First-principles data

Mg6RhBi2 (P-62m), (10-10) surface, 21.1 Å film / HSE / N(E) within ~0.2 eV of E$_{F}$ 0.170 states/eV per atom
Br6 K2 V1 (Fm$\bar{3}$m, #225) / r2SCAN+SOC (remark: doubtful: the run may have ended in a false, metastable or unconverged electronic or spin state) / N(E) within ~0.2 eV of E$_{F}$ 0.703 states/eV per atom